First-principles data

When Mg4SnTe5 (space group No. 71) is calculated with PBEsol+D3(BJ), the calculated band gap is 0.00 eV.
When Ba3SrNb2O9 (space group No. 164) (under biaxial strain of -3% in the (10-10) plane) is calculated with hybrid DFT (HSE06), the calculated band gap is 4.45 eV.